First-principles data

At the r2SCAN meta-GGA level, a Ga atom (neighbours O at 1.82, 1.84, 1.92 and 2.04 Å; nearest metal Ga at 2.83 Å; 1.94 Å from the defect) at an O vacancy (charge +1; the missing O was bonded to 2 Ga; nearest metals Ga at 1.8 Å, Ga at 1.9 Å, Ga at 2.6 Å, Ga at 3.6 Å and Ga at 3.6 Å) in amorphous Ga2O3 (remark: not checked against measurements; a learned potential made the glass; the structure isn't a minimum in HSE06; this method's Ga and In couplings were 30 to 70% too small in two measured radicals; the isotropic part lacks core polarization; this form is never the stable one in HSE06) shows an isotropic hyperfine parameter for ⁶⁹Ga of 234 MHz, a smallest-magnitude principal value of the ⁶⁹Ga hyperfine tensor of 208 MHz, a gallium-69 principal hyperfine parameter A of intermediate magnitude of 210 MHz and a principal ⁶⁹Ga hyperfine coupling constant of largest magnitude of 284 MHz.
At the HSE06 on r²SCAN geometries level, a Ga atom (neighbours O at 1.86, 1.87, 1.88 and 1.89 Å; nearest metal Ga at 3.00 Å; 2.06 Å from the defect) at an O vacancy (charge +1; the missing O was bonded to 3 Ga; nearest metals Ga at 1.7 Å, Ga at 1.9 Å, Ga at 2.1 Å, Ga at 2.8 Å and Zn at 3.1 Å) in gallium zinc oxide (amorphous, 5 Ga per 1 Zn) (remark: not checked against measurements; a learned potential made the glass; this method's Ga and In couplings were 30 to 70% too small in two measured radicals; the isotropic part lacks core polarization; this form is never the stable one in HSE06) shows an isotropic hyperfine parameter for ⁶⁹Ga of 48.2 MHz, a smallest-magnitude principal value of the ⁶⁹Ga hyperfine tensor of 43.8 MHz, a gallium-69 principal hyperfine parameter A of intermediate magnitude of 44.3 MHz and a principal ⁶⁹Ga hyperfine coupling constant of largest magnitude of 56.6 MHz.
According to HSE06 on r²SCAN geometries, a Ga atom (neighbours O at 1.80, 1.84 and 1.87 Å; nearest metal Zn at 2.89 Å; 1.73 Å from the defect) with the most spin in its sphere at an O vacancy (charge +1; the missing O was bonded to 2 Ga and 1 Zn; nearest metals Ga at 1.7 Å, Zn at 1.9 Å, Zn at 2.5 Å, Ga at 3.2 Å and Zn at 3.6 Å) in gallium zinc oxide (amorphous, 1 Ga per 2 Zn) (remark: not checked against measurements; a learned potential made the glass; this method's Ga and In couplings were 30 to 70% too small in two measured radicals; the isotropic part lacks core polarization; this form is never the stable one in HSE06) has an isotropic hyperfine parameter for ⁶⁹Ga of 1414 MHz, a smallest-magnitude principal value of the ⁶⁹Ga hyperfine tensor of 1346 MHz, a gallium-69 principal hyperfine parameter A of intermediate magnitude of 1347 MHz and a principal ⁶⁹Ga hyperfine coupling constant of largest magnitude of 1548 MHz.
At the HSE06 on r²SCAN geometries level, a Ga atom (neighbours O at 1.81, 1.83, 1.83 and 1.86 Å; nearest metal Zn at 3.07 Å; 4.37 Å from the defect) at an O vacancy (charge +1; the missing O was bonded to 2 Ga and 1 Zn; nearest metals Zn at 1.8 Å, Ga at 1.8 Å, Ga at 2.3 Å, Zn at 3.5 Å and In at 3.6 Å) in non-crystalline In–Ga–Zn oxide with [In]:[Ga]:[Zn] = 1:4:1 (remark: not checked against measurements; a learned potential made the glass; this method's Ga and In couplings were 30 to 70% too small in two measured radicals; the isotropic part lacks core polarization; this form is never the stable one in HSE06) shows an isotropic hyperfine parameter for ⁶⁹Ga of 52.4 MHz, a smallest-magnitude principal value of the ⁶⁹Ga hyperfine tensor of 49.5 MHz, a gallium-69 principal hyperfine parameter A of intermediate magnitude of 49.8 MHz and a principal ⁶⁹Ga hyperfine coupling constant of largest magnitude of 57.9 MHz.
At the LAK on r²SCAN geometries level, a Ga atom (neighbours O at 1.79, 1.85 and 1.86 Å; nearest metal In at 2.93 Å; 1.66 Å from the defect) with the most spin in its sphere at an O vacancy (charge +1; the missing O was bonded to 2 In and 1 Ga; nearest metals Ga at 1.7 Å, In at 1.9 Å, In at 2.7 Å, Ga at 3.1 Å and Ga at 3.3 Å) in indium gallium oxide (amorphous, 1 In per 1 Ga) (remark: not checked against measurements; a learned potential made the glass; the isotropic part lacks core polarization; this form is never the stable one in HSE06) shows an isotropic hyperfine parameter for ⁶⁹Ga of 1206 MHz, a smallest-magnitude principal value of the ⁶⁹Ga hyperfine tensor of 1140 MHz, a gallium-69 principal hyperfine parameter A of intermediate magnitude of 1143 MHz and a principal ⁶⁹Ga hyperfine coupling constant of largest magnitude of 1336 MHz.
At the HSE06 on r²SCAN geometries level, a Ga atom (neighbours O at 1.81, 1.94, 1.94 and 2.07 Å; nearest metal Ga at 2.91 Å; 2.08 Å from the defect) at an O vacancy (charge +1; the missing O was bonded to 3 Ga; nearest metals Ga at 2.0 Å, Ga at 2.1 Å, Ga at 2.4 Å, Ga at 2.8 Å and Ga at 3.3 Å) in indium gallium oxide (amorphous, 1 In per 2 Ga) (remark: not checked against measurements; a learned potential made the glass; this method's Ga and In couplings were 30 to 70% too small in two measured radicals; the isotropic part lacks core polarization; this form is never the stable one in HSE06) shows an isotropic hyperfine parameter for ⁶⁹Ga of 558 MHz, a smallest-magnitude principal value of the ⁶⁹Ga hyperfine tensor of 538 MHz, a gallium-69 principal hyperfine parameter A of intermediate magnitude of 539 MHz and a principal ⁶⁹Ga hyperfine coupling constant of largest magnitude of 598 MHz.
At the HSE06 on r²SCAN geometries level, a Ga atom (neighbours O at 1.82, 1.83, 1.84 and 1.86 Å; nearest metal Ga at 3.04 Å; 2.51 Å from the defect) at interstitial H (charge 0; as H on metal; nearest metals Zn at 1.7 Å, In at 2.4 Å, Ga at 2.5 Å, Ga at 2.6 Å and In at 3.0 Å) in amorphous InGaZnO4 (cooled at 3 K/ps) (remark: a learned potential made the glass; this method's Ga and In couplings were 30 to 70% too small in two measured radicals; the isotropic part lacks core polarization; this form is never the stable one in HSE06) shows an isotropic hyperfine parameter for ⁶⁹Ga of -23.2 MHz, a smallest-magnitude principal value of the ⁶⁹Ga hyperfine tensor of -23.0 MHz, a gallium-69 principal hyperfine parameter A of intermediate magnitude of -23.3 MHz and a principal ⁶⁹Ga hyperfine coupling constant of largest magnitude of -23.4 MHz.
At the HSE06 on r²SCAN geometries level, a Ga atom (neighbours O at 1.80, 1.82, 1.88 and 2.00 Å; nearest metal Ga at 2.68 Å; 2.4 Å from the defect) at an O vacancy (charge +1; the missing O was bonded to 3 Ga; nearest metals Ga at 1.7 Å, Ga at 2.4 Å, Zn at 3.3 Å, Zn at 3.4 Å and Ga at 3.5 Å) in gallium zinc oxide (amorphous, 2 Ga per 1 Zn) (remark: not checked against measurements; a learned potential made the glass; this method's Ga and In couplings were 30 to 70% too small in two measured radicals; the isotropic part lacks core polarization; this form is never the stable one in HSE06) shows an isotropic hyperfine parameter for ⁶⁹Ga of 54.4 MHz, a smallest-magnitude principal value of the ⁶⁹Ga hyperfine tensor of 41.8 MHz, a gallium-69 principal hyperfine parameter A of intermediate magnitude of 44.6 MHz and a principal ⁶⁹Ga hyperfine coupling constant of largest magnitude of 76.8 MHz.
According to HSE06 on r²SCAN geometries, a Ga atom (neighbours O at 1.85, 1.91 and 1.92 Å; nearest metal Ga at 2.91 Å; 1.83 Å from the defect) with the most spin in its sphere at an O vacancy (charge +1; the missing O was bonded to 1 Ga and 3 Zn; nearest metals Ga at 1.8 Å, Zn at 2.1 Å, Zn at 2.7 Å, Ga at 2.8 Å and Zn at 3.1 Å) in gallium zinc oxide (amorphous, 1 Ga per 1 Zn) (remark: not checked against measurements; a learned potential made the glass; this method's Ga and In couplings were 30 to 70% too small in two measured radicals; the isotropic part lacks core polarization; this form is never the stable one in HSE06) has an isotropic hyperfine parameter for ⁶⁹Ga of 2975 MHz, a smallest-magnitude principal value of the ⁶⁹Ga hyperfine tensor of 2893 MHz, a gallium-69 principal hyperfine parameter A of intermediate magnitude of 2895 MHz and a principal ⁶⁹Ga hyperfine coupling constant of largest magnitude of 3137 MHz.
At the HSE06 on r²SCAN geometries level, a Ga atom (neighbours O at 1.84, 1.85 and 1.93 Å; nearest metal Ga at 2.99 Å; 1.6 Å from the defect) with the most spin in its sphere at an O vacancy (charge +1; the missing O was bonded to 1 In, 1 Ga and 1 Zn; nearest metals Ga at 1.6 Å, In at 2.0 Å, Zn at 2.4 Å, Zn at 3.2 Å and Zn at 3.3 Å) in non-crystalline In–Ga–Zn oxide with [In]:[Ga]:[Zn] = 1:1:2 (remark: not checked against measurements; a learned potential made the glass; this method's Ga and In couplings were 30 to 70% too small in two measured radicals; the isotropic part lacks core polarization; this form is never the stable one in HSE06) shows an isotropic hyperfine parameter for ⁶⁹Ga of 1896 MHz, a smallest-magnitude principal value of the ⁶⁹Ga hyperfine tensor of 1827 MHz, a gallium-69 principal hyperfine parameter A of intermediate magnitude of 1830 MHz and a principal ⁶⁹Ga hyperfine coupling constant of largest magnitude of 2032 MHz.
According to LAK on r²SCAN geometries, a Ga atom (neighbours O at 1.82, 1.84, 1.86 and 1.88 Å; nearest metal Zn at 2.80 Å; 2.32 Å from the defect) at an O vacancy (charge +1; the missing O was bonded to 1 Ga and 3 Zn; nearest metals Zn at 1.4 Å, Zn at 2.1 Å, Zn at 2.2 Å, Ga at 2.3 Å and Zn at 3.4 Å) in gallium zinc oxide (amorphous, 1 Ga per 5 Zn) (remark: not checked against measurements; a learned potential made the glass; the isotropic part lacks core polarization; this form is never the stable one in HSE06) has an isotropic hyperfine parameter for ⁶⁹Ga of -44.6 MHz, a smallest-magnitude principal value of the ⁶⁹Ga hyperfine tensor of -43.0 MHz, a gallium-69 principal hyperfine parameter A of intermediate magnitude of -45.2 MHz and a principal ⁶⁹Ga hyperfine coupling constant of largest magnitude of -45.5 MHz.
At the r2SCAN meta-GGA level, a Ga atom (neighbours O at 1.85, 1.86 and 1.87 Å; nearest metal Zn at 2.74 Å; 2.48 Å from the defect) with the most spin in its sphere at an O vacancy holding one H (charge 0; as H on metal; the missing O was bonded to 3 Ga; nearest metals Ga at 1.9 Å, Ga at 1.9 Å, Ga at 2.5 Å, Ga at 3.3 Å and Ga at 3.3 Å) in non-crystalline In–Ga–Zn oxide with [In]:[Ga]:[Zn] = 1:3:2 (remark: not checked against measurements; a learned potential made the glass; this method's Ga and In couplings were 30 to 70% too small in two measured radicals; the isotropic part lacks core polarization; this form is never the stable one in HSE06) shows an isotropic hyperfine parameter for ⁶⁹Ga of 1724 MHz, a smallest-magnitude principal value of the ⁶⁹Ga hyperfine tensor of 1656 MHz, a gallium-69 principal hyperfine parameter A of intermediate magnitude of 1661 MHz and a principal ⁶⁹Ga hyperfine coupling constant of largest magnitude of 1856 MHz.
According to r2SCAN meta-GGA, a Ga atom (neighbours O at 1.83, 1.93, 1.93, 2.00 and 2.09 Å; nearest metal In at 3.06 Å; 4.19 Å from the defect) at interstitial H (charge 0; as H on metal; nearest metals Zn at 1.7 Å, Ga at 1.9 Å, In at 2.9 Å, Ga at 3.1 Å and In at 3.1 Å) in amorphous In-Ga-Zn oxide (In:Ga:Zn = 2:2:1) (remark: a learned potential made the glass; the structure isn't a minimum in HSE06; this method's Ga and In couplings were 30 to 70% too small in two measured radicals; the isotropic part lacks core polarization; this form is never the stable one in HSE06) has an isotropic hyperfine parameter for ⁶⁹Ga of -32.4 MHz, a smallest-magnitude principal value of the ⁶⁹Ga hyperfine tensor of -30.7 MHz, a gallium-69 principal hyperfine parameter A of intermediate magnitude of -33.1 MHz and a principal ⁶⁹Ga hyperfine coupling constant of largest magnitude of -33.5 MHz.
According to r2SCAN meta-GGA, a Ga atom (neighbours O at 1.81, 1.84 and 1.87 Å; nearest metal Ga at 2.80 Å; 1.69 Å from the defect) with the most spin in its sphere at an O vacancy (charge +1; the missing O was bonded to 3 Ga; nearest metals Ga at 1.7 Å, Ga at 1.9 Å, Ga at 2.3 Å, In at 3.5 Å and Ga at 3.7 Å) in amorphous In-Ga oxide (In:Ga = 1:5) (remark: not checked against measurements; a learned potential made the glass; this method's Ga and In couplings were 30 to 70% too small in two measured radicals; the isotropic part lacks core polarization; this form is never the stable one in HSE06) has an isotropic hyperfine parameter for ⁶⁹Ga of 1210 MHz, a smallest-magnitude principal value of the ⁶⁹Ga hyperfine tensor of 1142 MHz, a gallium-69 principal hyperfine parameter A of intermediate magnitude of 1147 MHz and a principal ⁶⁹Ga hyperfine coupling constant of largest magnitude of 1341 MHz.
According to r2SCAN meta-GGA, the metal with the most spin at an O vacancy (charge +1) in non-crystalline In–Ga–Zn oxide with [In]:[Ga]:[Zn] = 3:1:2 (remark: not checked against measurements; a learned potential made the glass; this method's Ga and In couplings were 30 to 70% too small in two measured radicals; the isotropic part lacks core polarization; such forms are almost never the stable ones; some sites may ionize in a larger cell; some sites aren't minima in HSE06) has an isotropic ⁶⁹Ga hyperfine coupling (mean over 6 sites where that is Ga) of 1367 MHz, an isotropic ⁶⁹Ga hyperfine coupling (lowest of 6 sites where that is Ga) of 542 MHz, an isotropic ⁶⁹Ga hyperfine coupling (highest of 6 sites where that is Ga) of 2555 MHz and a scatter (1σ) of the isotropic ⁶⁹Ga hyperfine coupling (over 6 sites where that is Ga) of 708 MHz.
At the HSE06 on r²SCAN geometries level, a Ga atom (neighbours O at 1.80, 1.80 and 1.87 Å; nearest metal In at 2.99 Å; 2.08 Å from the defect) at an O vacancy (charge +1; the missing O was bonded to 1 In and 2 Ga; nearest metals Ga at 1.8 Å, Ga at 2.1 Å, In at 2.6 Å, Ga at 3.3 Å and Zn at 3.6 Å) in amorphous In-Ga-Zn oxide (In:Ga:Zn = 3:2:1) (remark: not checked against measurements; a learned potential made the glass; it may ionize in a larger cell; this method's Ga and In couplings were 30 to 70% too small in two measured radicals; the isotropic part lacks core polarization; this form is never the stable one in HSE06) shows an isotropic hyperfine parameter for ⁶⁹Ga of 329 MHz, a smallest-magnitude principal value of the ⁶⁹Ga hyperfine tensor of 309 MHz, a gallium-69 principal hyperfine parameter A of intermediate magnitude of 312 MHz and a principal ⁶⁹Ga hyperfine coupling constant of largest magnitude of 366 MHz.
At the HSE06 on r²SCAN geometries level, a Ga atom (neighbours O at 1.81, 1.82 and 1.93 Å; nearest metal Ga at 2.65 Å; 1.89 Å from the defect) with the most spin in its sphere at an O vacancy holding one H (charge 0; as H on metal; the missing O was bonded to 1 In, 2 Ga and 1 Zn; nearest metals Ga at 1.7 Å, Ga at 1.9 Å, Zn at 1.9 Å, In at 2.6 Å and Ga at 3.2 Å) in non-crystalline In–Ga–Zn oxide with [In]:[Ga]:[Zn] = 1:3:6 (remark: not checked against measurements; a learned potential made the glass; this method's Ga and In couplings were 30 to 70% too small in two measured radicals; the isotropic part lacks core polarization; this form is never the stable one in HSE06) shows an isotropic hyperfine parameter for ⁶⁹Ga of 1046 MHz, a smallest-magnitude principal value of the ⁶⁹Ga hyperfine tensor of 984 MHz, a gallium-69 principal hyperfine parameter A of intermediate magnitude of 989 MHz and a principal ⁶⁹Ga hyperfine coupling constant of largest magnitude of 1166 MHz.
According to r2SCAN meta-GGA, a Ga atom (neighbours O at 1.83, 1.83, 1.84 and 1.86 Å; nearest metal Zn at 3.09 Å; 4.48 Å from the defect) at an O vacancy (charge +1; the missing O was bonded to 3 Ga; nearest metals Ga at 1.8 Å, Ga at 1.8 Å, Ga at 2.4 Å, Ga at 3.3 Å and Zn at 3.4 Å) in non-crystalline In–Ga–Zn oxide with [In]:[Ga]:[Zn] = 1:2:1 (remark: not checked against measurements; a learned potential made the glass; this method's Ga and In couplings were 30 to 70% too small in two measured radicals; the isotropic part lacks core polarization; this form is never the stable one in HSE06) has an isotropic hyperfine parameter for ⁶⁹Ga of 23.4 MHz, a smallest-magnitude principal value of the ⁶⁹Ga hyperfine tensor of 21.9 MHz, a gallium-69 principal hyperfine parameter A of intermediate magnitude of 22.1 MHz and a principal ⁶⁹Ga hyperfine coupling constant of largest magnitude of 26.0 MHz.